Computed values

Formula & Space group & Case & Method & Remark & Result \\
\hline
Ba2HfMnO6 & Fm-3m & - & HISS & not the ground state & volume 12.8 Å³ per atom \\
WMoSi2C4 & P3m1 & +2% uniaxial strain along [0001], other dimensions held & HISS & - & calculated band gap 0.00 eV \\
PdAuIn2 & P-3m1 & -3% biaxial strain in the (0001) plane & r2SCAN & without LO-TO splitting & highest zone-center phonon frequency 166 cm⁻¹ \\
LiSc2TaO6 & P21/c & - & PBEsol & doubtful: two programs disagree under PBEsol & hole mass (harmonic mean over directions) 3.390 m_e \\
TiNbRu & I4mm & - & HSE06 & - & bulk modulus 216 GPa \\
MnPt7 & Fm-3m & - & AM05+SOC & not the ground state & density of states within about 0.2 eV of the Fermi level 1.208 states/eV per atom; largest spin moment on one atom 3.874 μB; largest orbital moment on one atom, in size 0.040 μB \\
FeSnF6 & R-3 & - & PBEsol & without LO-TO splitting & highest zone-center phonon frequency 482 cm⁻¹ \\
AuCuGa2Te3Se & Cm & - & WC & doubtful: it includes the strain energy of another functional's geometry & formation energy -0.20 eV per atom \\
ordered Si0.5Ge0.1Sn0.4 & I-4m2 & at 4 GPa & HSE06 & without LO-TO splitting & highest zone-center phonon frequency 394 cm⁻¹ \\
Ba2Ga3Si & P6/mmm & - & PBEsol & without LO-TO splitting & highest zone-center phonon frequency 316 cm⁻¹ \\
Pt5Al & P4/mmm & - & PBEsol & - & formation energy -0.39 eV per atom \\
YScInN3 & P2/m & - & PBEsol & - & lowest optical phonon at the zone centre (negative if imaginary) 87.08 cm⁻¹ \\
Pb2ZnSeS2 & C2/c & on the lattice of Pb2SnSeS2 & r2SCAN & - & lowest optical phonon at the zone centre (negative if imaginary) -140.7 cm⁻¹ \\
Cs2LiAuF6 & I4/mmm & +4.5% shear strain between [110] and [001] & DD-r²SCANH & - & calculated band gap 6.16 eV \\
Cu2InAlSeS3 & P1 & - & PBEsol & - & bulk modulus 79 GPa \\
CsGeSbBr6 & P312 & - & MACE-MPA-0 (machine-learned potential) & - & volume 43.7 Å³ per atom \\
RhPt2Al3 & P4/mmm & - & r2SCAN & - & volume 14.0 Å³ per atom \\
ordered Mg0.5Zn0.5S & I-42d & - & r2SCAN & without LO-TO splitting & highest zone-center phonon frequency 356 cm⁻¹ \\
Mg2ZrS2O2 & Cm & - & LDA & - & calculated band gap 2.11 eV \\
FeMn & Pm-3m & - & r2SCAN & doubtful & net magnetic moment 1.51 μB per atom \\
SrMgSn & Pnma & - & PET-OMAD-S (machine-learned potential) & without LO-TO splitting & highest zone-center phonon frequency 227 cm⁻¹ \\
MgHg2ZnTe4 & R3m & - & TASK & - & hole mass (harmonic mean over directions) 0.168 m_e \\
Ba4SiGeS4Se4 & Pm & -1.5% uniaxial strain along [010] & DD-RSH-CAM & - & calculated band gap 3.87 eV \\
MnIrCoPb & F-43m & at 12 GPa & HISS & - & calculated band gap 0.00 eV \\
HfTiNS & R3m & - & MACE-MPA-0 (machine-learned potential) & - & elastic constant C44 97.42 GPa; Poisson's ratio (Hill average) 0.258; longitudinal speed of sound in a polycrystal 5.900 km/s; transverse speed of sound in a polycrystal 3.371 km/s; elastic Debye temperature 471.1 K \\
Mg2Zr2Zn & I4/mmm & - & PBEsol & - & volume 20.1 Å³ per atom \\
CaLaAsTe & R3m & - & PET-OMAD-S (machine-learned potential) & - & shear modulus (Hill average) 23.35 GPa; Young's modulus (Hill average) 59.21 GPa; elastic constant C11 72.18 GPa; elastic constant C12 22.66 GPa; elastic constant C13 32.67 GPa; elastic constant C33 62.61 GPa \\
PbGeS2 & Amm2 & - & r²SCAN+rVV10 & - & lowest optical phonon at the zone centre (negative if imaginary) -173.6 cm⁻¹ \\
RbPTe3 & Immm & - & PBEsol & - & volume 32.2 Å³ per atom \\
Mg2NiAu3 & R-3m & - & EAM (force field) & - & shear modulus (Hill average) 35.42 GPa; Young's modulus (Hill average) 96.13 GPa; elastic constant C11 169.8 GPa; elastic constant C12 94.74 GPa; elastic constant C13 83.36 GPa; elastic constant C33 151.2 GPa \\
BaSrPb4Te6 & C2/m & -2.4% uniaxial strain along [010] & rev-vdW-DF2 & - & energy relative to the unstrained cell 2.725 meV/atom; uniaxial stress, positive in tension -0.959 GPa \\
Zr3S2Se2Te2 & P3m1 & - & rVV10 & - & calculated band gap 0.00 eV \\